Simulation summary

Task: estimate the r²SCAN result for AlCuRu₂ (space group Fm3̄m, no. 225) (remark: without LO-TO splitting).
Answer: highest Γ-point phonon frequency 337 cm-1

Q: What does PBEsol give for GaMn₂Si (space group Immm, no. 71)?
A: The net magnetization is 1.00 Bohr magnetons per atom.